Relaxed structures from a DFT study of these cases:
- MoO2Cl2 adsorbed on a full inhibitor layer of aniline (bound by aniline → C6H6N* + ½ H2; 3.5 per nm²) on W(110), with half a layer of O in threefold hollows (2×1)
- the reaction MoO2Cl2 → MoO2Cl* + Cl* at a full inhibitor layer of aniline (bound by aniline → C6H6N* + ½ H2; 3.5 per nm²) on W(110), with half a layer of O in threefold hollows (2×1)
- the reaction MoO2Cl2 → MoOCl2* + O* at a full inhibitor layer of aniline (bound by aniline → C6H6N* + ½ H2; 3.5 per nm²) on W(110), with half a layer of O in threefold hollows (2×1)
- the reaction [C6H6N]* + MoO2Cl2 → Cl* + [C6H6N]MoO2Cl at a full inhibitor layer of aniline (bound by aniline → C6H6N* + ½ H2; 3.5 per nm²) on W(110), with half a layer of O in threefold hollows (2×1)
- MoO2Cl2 adsorbed on a full inhibitor layer of aniline (bound by aniline → C6H6N* + ½ H2; 3.5 per nm²), less one molecule per cell, on W(110), with half a layer of O in threefold hollows (2×1)
- the reaction MoO2Cl2 → MoO2Cl* + Cl* at a full inhibitor layer of aniline (bound by aniline → C6H6N* + ½ H2; 3.5 per nm²), less one molecule per cell, on W(110), with half a layer of O in threefold hollows (2×1)

They can include metastable forms and reference structures, such as a clean host or a free molecule. Learned potentials proposed many of the starting structures, and made any amorphous part.

A slab (C30ClH30N5O12W96), relaxed in r2SCAN+rVV10 with the first 48 atoms held:
174
Lattice="13.7798 0 0 -3.9889 12.308 0 0 0 30" pbc="T T F"
W 4.714 0.513 6
W 11.604 0.513 6
W 0.363 1.538 6
W 7.253 1.538 6
W 2.901 2.564 6
W 9.791 2.564 6
W 5.439 3.59 6
W 12.329 3.59 6
W 1.088 4.615 6
W 7.978 4.615 6
W 3.626 5.641 6
W 10.516 5.641 6
W -0.725 6.667 6
W 6.165 6.667 6
W 1.813 7.692 6
W 8.703 7.692 6
W -2.538 8.718 6
W 4.351 8.718 6
W 0 9.744 6
W 6.89 9.744 6
W 2.538 10.77 6
W 9.428 10.77 6
W -1.813 11.795 6
W 5.077 11.795 6
W 0 0 8.235
W 6.89 0 8.235
W 2.538 1.026 8.235
W 9.428 1.026 8.235
W 5.077 2.051 8.235
W 11.967 2.051 8.235
W 0.725 3.077 8.235
W 7.615 3.077 8.235
W 3.264 4.103 8.235
W 10.154 4.103 8.235
W -1.088 5.128 8.235
W 5.802 5.128 8.235
W 1.45 6.154 8.235
W 8.34 6.154 8.235
W 3.989 7.18 8.235
W 10.879 7.18 8.235
W -0.363 8.205 8.235
W 6.527 8.205 8.235
W 2.176 9.231 8.235
W 9.066 9.231 8.235
W -2.176 10.257 8.235
W 4.714 10.257 8.235
W 0.363 11.282 8.235
W 7.253 11.282 8.235
W 2.517 10.768 10.445
W 4.705 0.526 10.471
W 11.606 0.512 10.466
W 0.352 1.53 10.488
W 7.232 1.536 10.5
W 2.882 2.567 10.467
W 9.77 2.564 10.455
W 5.428 3.597 10.502
W 12.318 3.598 10.489
W 1.087 4.621 10.471
W 7.977 4.611 10.477
W 3.618 5.63 10.493
W 10.51 5.632 10.491
W -0.745 6.673 10.453
W 6.139 6.668 10.451
W 1.802 7.701 10.49
W 8.69 7.694 10.484
W -2.541 8.722 10.463
W 4.351 8.718 10.47
W -0.005 9.742 10.492
W 6.879 9.732 10.488
W 9.398 10.769 10.453
W -1.833 11.808 10.483
W 5.067 11.797 10.486
W 11.855 2.17 12.618
W 1.322 6.287 12.609
W 8.221 6.271 12.612
W -2.322 10.371 12.603
W 4.594 10.374 12.623
W 6.818 0.006 12.674
W 2.52 1.019 12.681
W 9.472 1.01 12.661
W 4.926 2.136 12.694
W 0.753 3.071 12.743
W -1.07 5.133 12.686
W 5.826 5.103 12.682
W 4.029 7.161 12.746
W 10.927 7.171 12.74
W 6.439 8.212 12.745
W 2.196 9.239 12.69
W 9.076 9.218 12.675
W 0.359 11.253 12.704
W 13.678 0.018 12.76
W 7.68 3.076 12.783
W 3.176 4.108 12.755
W 10.071 4.125 12.756
W -0.448 8.24 12.753
W 7.296 11.269 12.755
O 7.871 1.293 13.826
O -1.29 11.603 13.837
O 0.955 1.345 13.899
O -0.922 3.427 13.864
O 6.009 3.446 13.883
O 4.23 5.423 13.882
O 11.125 5.458 13.894
O 2.364 7.526 13.866
O 9.263 7.516 13.859
O 7.494 9.522 13.886
O 0.613 9.583 13.902
O 5.616 11.61 13.867
N 1.849 3.964 14.444
N -1.752 8.102 14.45
N 8.837 3.838 14.519
N 5.165 7.983 14.465
N 8.413 12.095 14.471
Cl 5.361 0.38 14.648
H 1.23 4.741 14.691
H -2.398 8.872 14.654
H 11.828 0.574 14.785
H 4.57 8.755 14.771
H 8.346 4.662 14.866
H 0.652 7.159 15.296
H 7.633 7.402 15.405
H 8.959 1.243 15.498
H 4.275 3.345 15.468
C 9.578 3.305 15.64
C 5.503 7.22 15.634
H -2.909 11.979 15.579
C 2.135 3.281 15.674
C -1.417 7.562 15.725
C 8.804 11.391 15.669
C 9.588 1.954 16.006
C 6.829 6.95 15.971
C -0.138 7.096 16.033
H 6.815 10.69 16.041
C 3.441 2.996 16.063
H 10.331 5.254 16.136
C -3.659 11.427 16.127
H 0.051 3.128 16.18
H 3.447 6.939 16.163
C 10.323 4.206 16.408
C 4.474 6.728 16.439
C 7.831 10.723 16.414
C 1.067 2.908 16.495
H 10.393 7.947 16.488
C -2.394 7.578 16.725
C 10.36 1.523 17.08
C 7.116 6.149 17.075
C 3.674 2.306 17.249
H 8.151 5.944 17.331
C 0.151 6.643 17.316
C -3.325 10.801 17.325
H 10.343 0.475 17.351
H 4.695 2.089 17.541
C 11.087 3.767 17.479
C 4.768 5.938 17.54
H 1.151 6.287 17.54
C 8.172 10.101 17.607
C 1.31 2.23 17.678
H -2.3 10.842 17.674
C 11.124 2.419 17.814
C 6.09 5.63 17.853
H 11.665 4.488 18.042
C -2.089 7.154 18.008
C 2.614 1.917 18.056
H 3.961 5.535 18.141
C 9.484 10.142 18.069
H 7.41 9.577 18.172
H 0.475 1.924 18.297
C -0.815 6.681 18.311
H 11.723 2.074 18.649
H 6.316 4.998 18.703
H 10.924 7.185 18.775
H 2.799 1.376 18.977
H 9.749 9.658 19.001
H -0.579 6.348 19.315

A slab (C30Cl2H30MoN5O14W96), relaxed in r2SCAN+rVV10 with the first 48 atoms held:
178
Lattice="13.7798 0 0 -3.9889 12.308 0 0 0 25" pbc="T T F"
W 4.714 0.513 6
W 11.604 0.513 6
W 0.363 1.538 6
W 7.253 1.538 6
W 2.901 2.564 6
W 9.791 2.564 6
W 5.439 3.59 6
W 12.329 3.59 6
W 1.088 4.615 6
W 7.978 4.615 6
W 3.626 5.641 6
W 10.516 5.641 6
W -0.725 6.667 6
W 6.165 6.667 6
W 1.813 7.692 6
W 8.703 7.692 6
W -2.538 8.718 6
W 4.351 8.718 6
W 0 9.744 6
W 6.89 9.744 6
W 2.538 10.77 6
W 9.428 10.77 6
W -1.813 11.795 6
W 5.077 11.795 6
W 0 0 8.235
W 6.89 0 8.235
W 2.538 1.026 8.235
W 9.428 1.026 8.235
W 5.077 2.051 8.235
W 11.967 2.051 8.235
W 0.725 3.077 8.235
W 7.615 3.077 8.235
W 3.264 4.103 8.235
W 10.154 4.103 8.235
W -1.088 5.128 8.235
W 5.802 5.128 8.235
W 1.45 6.154 8.235
W 8.34 6.154 8.235
W 3.989 7.18 8.235
W 10.879 7.18 8.235
W -0.363 8.205 8.235
W 6.527 8.205 8.235
W 2.176 9.231 8.235
W 9.066 9.231 8.235
W -2.176 10.257 8.235
W 4.714 10.257 8.235
W 0.363 11.282 8.235
W 7.253 11.282 8.235
W 4.713 0.508 10.468
W 11.602 0.514 10.465
W 0.357 1.524 10.491
W 7.246 1.532 10.49
W 2.878 2.561 10.457
W 9.773 2.577 10.463
W 5.425 3.591 10.489
W 12.315 3.589 10.475
W 1.09 4.605 10.469
W 7.98 4.617 10.468
W 3.622 5.627 10.482
W 10.517 5.637 10.497
W -0.736 6.663 10.472
W 6.138 6.668 10.454
W 1.806 7.695 10.504
W 8.675 7.705 10.48
W -2.548 8.729 10.456
W 4.351 8.72 10.467
W -0.012 9.737 10.482
W 6.876 9.739 10.49
W 2.509 10.771 10.457
W 9.406 10.774 10.462
W -1.824 11.795 10.504
W 5.06 11.805 10.488
W 4.969 2.144 12.611
W 11.858 2.182 12.599
W 1.421 6.209 12.632
W 8.203 6.259 12.603
W 4.589 10.367 12.611
W 2.57 0.998 12.688
W 9.455 1.029 12.681
W 7.676 3.086 12.746
W -1.07 5.132 12.702
W 5.822 5.117 12.682
W 4.033 7.175 12.745
W 10.842 7.192 12.69
W -0.549 8.202 12.747
W 2.184 9.208 12.687
W 9.07 9.236 12.685
W -2.284 10.306 12.657
W 7.291 11.288 12.743
W 6.791 0.018 12.752
W 13.673 0.022 12.758
W 0.775 3.051 12.756
W 3.17 4.126 12.758
W 10.081 4.173 12.787
W 6.43 8.228 12.765
W 0.399 11.235 12.759
O 5.998 3.41 13.847
O 9.216 7.536 13.835
O 5.617 11.63 13.847
O 0.97 1.312 13.878
O 7.86 1.332 13.873
O -0.881 3.39 13.871
O 4.245 5.429 13.89
O 2.382 7.533 13.863
O 0.579 9.504 13.875
O 7.473 9.551 13.885
O -1.28 11.606 13.867
O 11.174 5.527 13.974
O -0.06 6.536 13.999
N 1.913 3.843 14.493
N 8.798 3.897 14.486
N 5.152 7.99 14.474
N 1.534 12.086 14.469
N 8.403 12.114 14.47
H 4.913 0.53 14.803
H 11.805 0.589 14.767
H 8.215 4.665 14.827
H 4.564 8.765 14.794
H 1.319 4.583 14.88
H 4.042 11.575 15.349
H 11.274 3.343 15.435
H 4.415 3.353 15.384
Mo -1.541 7.082 15.369
H 7.576 7.213 15.438
H -2.943 11.4 15.434
C 2.302 3.025 15.611
C 9.144 3.106 15.637
C 5.429 7.187 15.634
C 1.922 11.325 15.625
C 8.697 11.367 15.661
C 3.646 2.809 15.916
C 3.265 11.088 15.923
C 10.472 2.855 15.974
C 6.725 6.799 15.967
C 10.002 11.041 16.022
O -1 8.492 16.066
H 0.275 2.607 16.157
H 7.09 2.789 16.152
H 3.35 7.074 16.154
H -0.109 10.98 16.212
H 6.624 11.239 16.184
C 1.315 2.43 16.399
C 8.119 2.581 16.425
C 4.355 6.766 16.421
C 0.932 10.806 16.456
C 7.634 10.982 16.481
Cl -0.509 5.353 16.574
Cl 10.278 6.857 16.561
C 3.995 1.958 16.963
C 6.933 5.937 17.044
C 3.607 10.289 17.011
C 10.769 2.038 17.063
H 5.044 1.798 17.194
H 4.654 10.105 17.23
C 10.236 10.311 17.185
H 11.805 1.856 17.326
H 7.945 5.645 17.301
C 1.671 1.595 17.447
H -2.526 10.049 17.449
C 8.423 1.772 17.51
C 4.571 5.915 17.494
C 1.281 10.023 17.548
C 7.877 10.261 17.639
C 3.012 1.339 17.722
C 9.748 1.483 17.823
C 5.859 5.48 17.796
C 2.617 9.746 17.82
H 0.896 1.12 18.037
C 9.18 9.916 17.992
H 7.621 1.346 18.102
H 3.726 5.569 18.078
H 0.5 9.597 18.166
H 7.047 9.949 18.263
H 3.286 0.669 18.529
H 6.026 4.801 18.624
H 9.983 0.84 18.663
H 2.885 9.113 18.657
H 9.366 9.333 18.885

A slab (C30Cl2H30MoN5O14W96), relaxed in r2SCAN+rVV10 with the first 48 atoms held:
178
Lattice="13.7798 0 0 -3.9889 12.308 0 0 0 25" pbc="T T F"
W 4.714 0.513 6
W 11.604 0.513 6
W 0.363 1.538 6
W 7.253 1.538 6
W 2.901 2.564 6
W 9.791 2.564 6
W 5.439 3.59 6
W 12.329 3.59 6
W 1.088 4.615 6
W 7.978 4.615 6
W 3.626 5.641 6
W 10.516 5.641 6
W -0.725 6.667 6
W 6.165 6.667 6
W 1.813 7.692 6
W 8.703 7.692 6
W -2.538 8.718 6
W 4.351 8.718 6
W 0 9.744 6
W 6.89 9.744 6
W 2.538 10.77 6
W 9.428 10.77 6
W -1.813 11.795 6
W 5.077 11.795 6
W 0 0 8.235
W 6.89 0 8.235
W 2.538 1.026 8.235
W 9.428 1.026 8.235
W 5.077 2.051 8.235
W 11.967 2.051 8.235
W 0.725 3.077 8.235
W 7.615 3.077 8.235
W 3.264 4.103 8.235
W 10.154 4.103 8.235
W -1.088 5.128 8.235
W 5.802 5.128 8.235
W 1.45 6.154 8.235
W 8.34 6.154 8.235
W 3.989 7.18 8.235
W 10.879 7.18 8.235
W -0.363 8.205 8.235
W 6.527 8.205 8.235
W 2.176 9.231 8.235
W 9.066 9.231 8.235
W -2.176 10.257 8.235
W 4.714 10.257 8.235
W 0.363 11.282 8.235
W 7.253 11.282 8.235
W 4.709 0.515 10.469
W 11.598 0.512 10.466
W 0.352 1.526 10.488
W 7.243 1.535 10.494
W 2.873 2.563 10.454
W 9.767 2.578 10.461
W 5.425 3.593 10.488
W 12.313 3.585 10.471
W 1.083 4.616 10.492
W 7.979 4.619 10.471
W 3.605 5.629 10.501
W 10.518 5.636 10.49
W -0.74 6.661 10.456
W 6.137 6.665 10.454
W 1.815 7.686 10.497
W 8.679 7.699 10.477
W -2.547 8.732 10.469
W 4.35 8.718 10.469
W -0.011 9.741 10.484
W 6.872 9.738 10.487
W 2.514 10.768 10.453
W 9.407 10.773 10.464
W -1.833 11.797 10.505
W 5.062 11.805 10.485
W 4.945 2.173 12.62
W 11.841 2.183 12.591
W 8.226 6.271 12.607
W 4.592 10.382 12.613
W 6.799 0.023 12.741
W 2.55 0.981 12.675
W 9.449 1.036 12.687
W -1.068 5.139 12.71
W 5.82 5.124 12.68
W 1.33 6.296 12.707
W 4.033 7.172 12.75
W 10.859 7.202 12.675
W -0.417 8.232 12.663
W 2.211 9.229 12.687
W 9.011 9.237 12.667
W -2.331 10.286 12.719
W 0.393 11.249 12.741
W 7.276 11.294 12.745
W 0.761 3.045 12.752
W 7.676 3.095 12.757
W 3.185 4.092 12.754
W 10.054 4.16 12.793
W 6.417 8.225 12.762
W 9.693 12.3 12.754
O 9.253 7.565 13.836
O 0.963 1.301 13.872
O 7.845 1.336 13.873
O -0.918 3.362 13.858
O 5.999 3.42 13.855
O 4.223 5.428 13.88
O 2.388 7.533 13.888
O -1.927 8.573 13.94
O 0.614 9.538 13.861
O 7.451 9.553 13.89
O -1.252 11.62 13.879
O 5.609 11.643 13.861
O 11.201 5.556 14.008
N 1.509 12.159 14.434
N 1.922 3.835 14.459
N 8.802 3.883 14.509
N 5.156 7.991 14.478
N 8.403 12.111 14.466
H 4.863 0.609 14.705
H 11.82 0.591 14.779
H 1.326 4.587 14.814
H 8.228 4.657 14.848
H 4.55 8.751 14.796
Mo -1.037 6.324 15.271
H 3.977 11.417 15.301
H 11.262 3.225 15.435
H 7.63 7.33 15.385
H -2.933 11.385 15.368
H 4.41 3.551 15.468
C 2.318 3.073 15.618
C 5.491 7.216 15.64
C 8.714 11.337 15.636
C 9.126 3.08 15.655
C 1.855 11.495 15.658
C 6.813 6.893 15.946
C 10.025 10.985 15.947
C 10.445 2.777 15.986
C 3.656 2.992 16.005
O -0.321 4.996 15.966
C 3.167 11.128 15.956
H 0.305 2.509 16.081
H 7.064 2.83 16.172
H 3.433 7.036 16.228
H 6.653 11.19 16.206
Cl 0.234 7.911 16.344
H -0.177 11.52 16.341
C 1.341 2.434 16.383
C 8.086 2.589 16.445
C 4.458 6.773 16.468
C 7.67 10.913 16.461
Cl 10.903 6.773 16.624
C 0.843 11.245 16.585
C 7.092 6.074 17.04
C 10.286 10.164 17.04
C 10.716 1.949 17.074
C 4.012 2.25 17.128
H -2.473 9.862 17.248
C 3.452 10.477 17.153
H 11.745 1.725 17.331
H 8.125 5.837 17.272
H 5.054 2.198 17.425
H 4.476 10.193 17.373
C 1.704 1.698 17.501
C 8.362 1.768 17.527
C 4.746 5.967 17.56
C 7.939 10.111 17.559
C 9.678 1.431 17.837
C 6.06 5.597 17.837
C 9.246 9.719 17.843
C 1.142 10.628 17.79
C 3.04 1.596 17.875
H 0.938 1.19 18.077
H 7.547 1.364 18.117
C 2.444 10.223 18.073
H 3.934 5.608 18.182
H 7.122 9.763 18.182
H 0.345 10.425 18.495
H 9.891 0.778 18.674
H 3.322 1.012 18.742
H 6.279 4.955 18.682
H 9.449 9.063 18.68
H 2.667 9.716 19.004

A slab (C30Cl2H30MoN5O14W96, net moment 0.9 μB), relaxed in r2SCAN+rVV10 with the first 48 atoms held:
178
Lattice="13.7798 0 0 -3.9889 12.308 0 0 0 25" pbc="T T F"
W 4.714 0.513 6
W 11.604 0.513 6
W 0.363 1.538 6
W 7.253 1.538 6
W 2.901 2.564 6
W 9.791 2.564 6
W 5.439 3.59 6
W 12.329 3.59 6
W 1.088 4.615 6
W 7.978 4.615 6
W 3.626 5.641 6
W 10.516 5.641 6
W -0.725 6.667 6
W 6.165 6.667 6
W 1.813 7.692 6
W 8.703 7.692 6
W -2.538 8.718 6
W 4.351 8.718 6
W 0 9.744 6
W 6.89 9.744 6
W 2.538 10.77 6
W 9.428 10.77 6
W -1.813 11.795 6
W 5.077 11.795 6
W 0 0 8.235
W 6.89 0 8.235
W 2.538 1.026 8.235
W 9.428 1.026 8.235
W 5.077 2.051 8.235
W 11.967 2.051 8.235
W 0.725 3.077 8.235
W 7.615 3.077 8.235
W 3.264 4.103 8.235
W 10.154 4.103 8.235
W -1.088 5.128 8.235
W 5.802 5.128 8.235
W 1.45 6.154 8.235
W 8.34 6.154 8.235
W 3.989 7.18 8.235
W 10.879 7.18 8.235
W -0.363 8.205 8.235
W 6.527 8.205 8.235
W 2.176 9.231 8.235
W 9.066 9.231 8.235
W -2.176 10.257 8.235
W 4.714 10.257 8.235
W 0.363 11.282 8.235
W 7.253 11.282 8.235
W 4.713 0.506 10.469
W 11.602 0.514 10.465
W 0.357 1.525 10.492
W 7.246 1.531 10.49
W 2.879 2.561 10.457
W 9.772 2.576 10.463
W 5.426 3.591 10.489
W 12.316 3.591 10.474
W 1.091 4.607 10.47
W 7.98 4.617 10.468
W 3.623 5.626 10.482
W 10.517 5.637 10.498
W -0.739 6.666 10.475
W 6.139 6.667 10.454
W 1.806 7.694 10.504
W 8.676 7.705 10.481
W -2.55 8.728 10.456
W 4.351 8.72 10.467
W -0.014 9.734 10.485
W 6.876 9.738 10.489
W 2.509 10.77 10.458
W 9.405 10.775 10.463
W -1.825 11.796 10.503
W 5.06 11.805 10.488
W 4.97 2.143 12.611
W 11.856 2.18 12.597
W 1.419 6.21 12.632
W 8.209 6.259 12.604
W 4.59 10.366 12.611
W 2.569 0.997 12.687
W 9.454 1.028 12.682
W 7.677 3.086 12.747
W -1.073 5.128 12.698
W 5.823 5.117 12.682
W 4.034 7.175 12.745
W 10.85 7.202 12.702
W -0.537 8.229 12.725
W 2.187 9.208 12.688
W 9.068 9.235 12.686
W -2.284 10.305 12.655
W 7.291 11.286 12.743
W 6.791 0.017 12.754
W 13.672 0.021 12.759
W 0.776 3.052 12.755
W 3.171 4.125 12.759
W 10.081 4.171 12.789
W 6.431 8.226 12.766
W 0.4 11.24 12.763
O 5.998 3.41 13.847
O 9.221 7.536 13.841
O 5.617 11.63 13.847
O 0.968 1.313 13.876
O 7.859 1.332 13.874
O -0.88 3.393 13.867
O 4.245 5.43 13.889
O 2.382 7.534 13.862
O 0.574 9.503 13.875
O 7.473 9.549 13.886
O -1.282 11.606 13.867
O 11.175 5.508 13.98
O -0.075 6.546 13.984
N 1.915 3.839 14.495
N 8.798 3.89 14.489
N 5.152 7.99 14.475
N 1.533 12.083 14.472
N 8.402 12.11 14.473
H 4.922 0.531 14.811
H 11.804 0.583 14.773
H 8.22 4.661 14.831
H 4.567 8.767 14.792
H 1.323 4.577 14.885
H 11.27 3.3 15.427
H 4.42 3.376 15.387
Mo -1.584 7.004 15.406
H 7.566 7.184 15.447
H -2.946 11.377 15.428
H 4.039 11.596 15.368
C 2.312 3.017 15.608
C 9.138 3.095 15.637
C 5.417 7.185 15.636
C 1.921 11.313 15.624
C 8.695 11.354 15.658
C 3.658 2.817 15.913
C 3.264 11.094 15.932
C 10.464 2.824 15.969
C 6.708 6.781 15.973
O -1.038 8.448 16.033
C 9.998 11.016 16.013
H 0.29 2.563 16.148
H 3.335 7.098 16.149
H 7.083 2.808 16.162
H -0.111 10.932 16.187
H 6.621 11.233 16.184
C 1.333 2.4 16.389
C 8.11 2.586 16.43
C 4.335 6.778 16.42
C 0.93 10.77 16.439
C 7.631 10.967 16.477
Cl -0.552 5.262 16.59
Cl 10.242 6.783 16.615
C 4.019 1.96 16.952
C 3.607 10.29 17.016
C 10.754 2.005 17.058
C 6.9 5.918 17.052
H 5.069 1.813 17.183
H 4.655 10.12 17.244
C 10.23 10.271 17.167
H 11.789 1.81 17.318
H 7.906 5.612 17.313
C 1.7 1.559 17.43
H -2.534 10 17.426
C 8.406 1.774 17.515
C 4.537 5.925 17.494
C 1.28 9.979 17.524
C 7.872 10.23 17.626
C 3.043 1.319 17.704
C 9.729 1.466 17.824
C 5.818 5.475 17.801
C 2.618 9.722 17.808
H 0.931 1.068 18.014
C 9.172 9.873 17.971
H 7.601 1.36 18.112
H 3.685 5.591 18.075
H 0.499 9.534 18.129
H 7.04 9.916 18.247
H 3.326 0.645 18.503
H 5.974 4.795 18.63
H 2.887 9.083 18.641
H 9.958 0.822 18.664
H 9.357 9.277 18.856

A slab (C30Cl2H30MoN5O14W96), relaxed in r2SCAN+rVV10 with the first 48 atoms held:
178
Lattice="13.7798 0 0 -3.9889 12.308 0 0 0 25" pbc="T T F"
W 4.714 0.513 6
W 11.604 0.513 6
W 0.363 1.538 6
W 7.253 1.538 6
W 2.901 2.564 6
W 9.791 2.564 6
W 5.439 3.59 6
W 12.329 3.59 6
W 1.088 4.615 6
W 7.978 4.615 6
W 3.626 5.641 6
W 10.516 5.641 6
W -0.725 6.667 6
W 6.165 6.667 6
W 1.813 7.692 6
W 8.703 7.692 6
W -2.538 8.718 6
W 4.351 8.718 6
W 0 9.744 6
W 6.89 9.744 6
W 2.538 10.77 6
W 9.428 10.77 6
W -1.813 11.795 6
W 5.077 11.795 6
W 0 0 8.235
W 6.89 0 8.235
W 2.538 1.026 8.235
W 9.428 1.026 8.235
W 5.077 2.051 8.235
W 11.967 2.051 8.235
W 0.725 3.077 8.235
W 7.615 3.077 8.235
W 3.264 4.103 8.235
W 10.154 4.103 8.235
W -1.088 5.128 8.235
W 5.802 5.128 8.235
W 1.45 6.154 8.235
W 8.34 6.154 8.235
W 3.989 7.18 8.235
W 10.879 7.18 8.235
W -0.363 8.205 8.235
W 6.527 8.205 8.235
W 2.176 9.231 8.235
W 9.066 9.231 8.235
W -2.176 10.257 8.235
W 4.714 10.257 8.235
W 0.363 11.282 8.235
W 7.253 11.282 8.235
W 6.141 6.668 10.45
W 2.511 10.776 10.449
W 4.712 0.511 10.462
W 11.6 0.507 10.457
W 0.356 1.529 10.492
W 7.246 1.533 10.483
W 2.877 2.573 10.452
W 9.773 2.569 10.451
W 5.426 3.595 10.486
W 12.322 3.586 10.486
W 1.088 4.617 10.49
W 7.975 4.619 10.469
W 3.606 5.64 10.493
W 10.523 5.625 10.482
W -0.724 6.66 10.468
W 1.812 7.7 10.49
W 8.682 7.695 10.475
W -2.552 8.719 10.459
W 4.357 8.723 10.463
W -0.023 9.735 10.502
W 6.886 9.734 10.487
W 9.415 10.771 10.479
W -1.816 11.808 10.484
W 5.066 11.801 10.481
W 4.959 2.156 12.613
W 11.863 2.152 12.6
W 8.207 6.272 12.59
W 4.596 10.375 12.602
W 6.801 0.023 12.737
W 13.661 0.083 12.741
W 2.565 0.973 12.67
W 9.446 1.03 12.667
W 7.661 3.075 12.743
W -1.04 5.128 12.745
W 5.828 5.122 12.68
W 1.377 6.261 12.688
W 10.894 7.099 12.658
W 4.047 7.185 12.736
W -0.514 8.268 12.736
W 2.198 9.221 12.668
W 9.059 9.24 12.701
W -2.249 10.285 12.688
W 0.79 3.046 12.771
W 3.193 4.103 12.753
W 10.062 4.122 12.756
W 6.452 8.242 12.764
W 0.403 11.271 12.757
W 7.288 11.284 12.761
O 5.614 11.638 13.846
O 0.992 1.309 13.894
O 7.857 1.33 13.867
O -0.9 3.357 13.879
O 5.993 3.416 13.855
O 4.238 5.435 13.879
O 11.093 5.433 13.873
O 9.305 7.496 13.873
O 2.428 7.579 13.867
O 0.622 9.521 13.874
O 7.467 9.555 13.918
O -1.239 11.638 13.899
O 10.227 10.03 14.288
N 1.98 3.783 14.485
N 8.794 3.869 14.477
N 5.168 7.989 14.47
N 1.556 12.113 14.459
N 8.335 12.229 14.46
H 11.704 0.708 14.679
H 4.916 0.551 14.769
H 1.427 4.568 14.823
H 8.236 4.657 14.814
Cl 0.055 6.219 14.827
H 4.561 8.747 14.793
Mo -2.558 8.57 15.059
H 4.447 3.038 15.328
H 4.055 11.461 15.304
H 11.252 3.266 15.42
H 7.612 7.259 15.407
C 9.122 3.075 15.629
C 5.469 7.189 15.624
C 1.931 11.383 15.637
C 2.325 3.05 15.664
C 8.624 11.632 15.748
H -3.118 12.297 15.819
C 6.777 6.828 15.946
O -1.28 9.211 15.909
C 3.259 11.056 15.912
C 3.64 2.695 15.962
C 10.445 2.795 15.967
H 6.629 10.882 15.964
H 7.062 2.798 16.147
H 3.4 7.029 16.164
H 0.29 3.029 16.336
H -0.098 11.254 16.305
C 9.88 11.753 16.333
C 8.087 2.569 16.417
C 4.413 6.739 16.42
C 7.61 10.949 16.418
Cl 10.537 6.92 16.534
C 0.93 10.994 16.524
C 1.31 2.747 16.575
C 7.017 5.967 17.016
C 3.568 10.283 17.028
C 3.927 1.999 17.133
C 10.725 1.965 17.05
H 4.604 10.035 17.235
H 11.757 1.745 17.303
H 8.039 5.7 17.26
H 4.954 1.73 17.355
C 8.375 1.748 17.498
C 4.661 5.884 17.484
C 1.245 10.228 17.637
C 7.871 10.338 17.637
C 10.137 11.136 17.551
C 9.693 1.427 17.807
C 1.607 2.074 17.75
C 5.961 5.478 17.773
C 2.562 9.853 17.885
C 2.914 1.679 18.027
H -2.652 11.214 17.985
H 7.564 1.333 18.086
H 3.83 5.513 18.074
H 7.086 9.783 18.138
C 9.14 10.416 18.202
H 0.45 9.899 18.295
H 0.81 1.836 18.444
H 9.915 0.766 18.637
H 6.15 4.796 18.593
H 2.804 9.237 18.743
H 3.14 1.14 18.939
H 9.351 9.918 19.141
